We ran revTPSS on W2CrMo3 in Amm2 (remark: doubtful: it includes the strain energy of another functional's geometry) and found that its energy of mixing ΔE_mix (reference states: WCr₂ and WMo₂, both in space group I4/mmm) is 40.24 meV atom⁻¹.